Simulation summary

MACE-MPA-0 (machine-learned potential) gives Li8Cd4SnPd3 [Pm-3m] an enthalpy of formation of -0.36 eV atom⁻¹. PBEsol gives a neutral In vacancy (10-fold site) in KCo₂In₉ [P6/mmm] (24-site supercell, all Δμ = 0 relative to the elemental phases) (remark: doubtful: it includes the strain energy of another functional's geometry) a formation energy of 1.42 eV. PBE gives the TiAl₄(110) surface [C2/m] (d_slab = 9.0 Å) an average distance from each atom to its closest neighbor of 2.692 angstrom, a separation of the film's two opposite outermost atomic planes of 8.089 angstrom and a minimum interatomic distance of 2.652 angstrom. PBE gives Ti₄C₃ [C2/m] ((101̄0) biaxial strain, ε∥ = +3%) a density of states within about 0.4 eV of the Fermi energy of 0.645 states/eV per atom. PBEsol gives the InGaPAs(112̄0) surface [P3m1] (d_slab = 4.1 Å) an average distance from each atom to its closest neighbor of 2.372 angstrom, a separation of the film's two opposite outermost atomic planes of 2.542 angstrom and a minimum interatomic distance of 2.306 angstrom. bond-order (force field) gives ordered Zn₀.₅Cd₀.₅Te [Pmc2₁] an excess enthalpy over a mechanical mixture of P63mc CdTe and P63mc ZnTe of 2.101 meV atom⁻¹. PBE predicts that the (110) surface of HfPdBi [I4mm] (9.6 Å film) has an electron work function of 3.95 eV. PET-OMat-S (machine-learned potential) predicts that ordered CdSe₀.₂₅S₀.₇₅ [P4̄3m] has an excess enthalpy over a mechanical mixture of F4̄3m CdS and F4̄3m CdSe of 4.451 meV atom⁻¹. PET-OMAD-S+D3(BJ) (machine-learned potential) gives Bi₃SbTe₆ [Cm] a V/N of 31.1 A^3/atom. HSE06 predicts that a sheet of ZrSnS₄ [P2/m] (2 monolayers) has a CBM depth below vacuum of 6.15 eV. PBE gives a neutral Ge vacancy (4-fold site) in SnSi₄C₃Ge₂ [P3m1] (30-site supercell) a density of states within about 0.4 eV of the Fermi energy of 0.158 states/eV per atom. r2SCAN gives F substituting for O in cubic Ag2O [Pn-3m] (1 in 8) a computed energy gap between occupied and unoccupied states of 0.000 eV. PET-MAD-S 1.6 (machine-learned potential) predicts that ordered Si₀.₈₇₅Ge₀.₁₂₅ [P4̄3m] has a V/N of 20.5 A^3/atom. PBE predicts that a Hg dopant on a Ga site (site 2 of 3) in ordered In₀.₂₅Ga₀.₇₅Sb [R3m] (1-in-12 replacement) (remark: doubtful: it includes the strain energy of another functional's geometry) has an energy of substitution of 0.87 eV. LDA predicts that a sheet of tetragonal CuI (2 monolayers) has a directionally averaged hole effective mass (harmonic mean) of 0.566 m0. HSE06@PBE predicts that CdSnPbCl₆ [P312] has a computed electronic band gap of 2.57 eV.